DFT results

## Ca2Pd3AuGa4 in P-4m2, neutral Au-on-Ca antisite, 30-atom cell
HISS results
density of states within about 0.4 eV of the Fermi level: 0.373 states/eV per atom

## Hf2Nb3C5 in C2/m, Ta dopant on a Nb site (site 1 of 2), 1 in 9
r2SCAN results
density of states within about 0.4 eV of the Fermi level: 0.277 states/eV per atom

## Nb2ZnAl3 in P63/mmc
r2SCAN results
volume: 15.4 Å³ per atom

## MgHg2Zn3Te6 in Cm
PBEsol+U results
calculated widest gap near the Fermi level: 0.457 eV
calculated gap between filled and empty levels: 0.457 eV

## TaCo2Al in Fm-3m, W substituting for Ta, 1 in 8
r2SCAN results
density of states within about 0.4 eV of the Fermi level: 0.188 states/eV per atom
spin polarisation near the Fermi level: 97.86 %
net spin moment of the cell: 17 μB
largest spin moment on one atom: 1.226 μB

## Ti6Rh7Al16 in Fm-3m, Zr dopant on a Ti site, 1 in 6
SevenNet-0 (machine-learned potential) results
substitution energy: -0.27 eV

## Sr2Mg6Zn3 in P-62m, (10-10)-oriented surface, 22.1 Å film
HSE06 results
work function: 3.20 eV

## Ti5GeSi2 in Fmmm, Sn substituting for Si, 1 in 8
r2SCAN-L results
remark: doubtful: it includes the strain energy of another functional's geometry
substitution energy: 1.93 eV

## LaYSbO2 in I4mm, (100)-oriented surface, 5.9 Å film
r2SCAN results
density of states within about 0.2 eV of the Fermi level: 0.256 states/eV per atom

## ZrNbGa in I4/mmm, (100)-oriented surface, 3.8 Å film
HSE12s results
calculated band gap: 0.00 eV

## Hf2AlB6 in P6/mmm
r2SCAN+SOC results
remark: doubtful: it includes the strain energy of another functional's geometry
energy of formation: -0.66 eV per atom

## MgCdZn2Te4 in R3m
LDA results
calculated band gap: 0.85 eV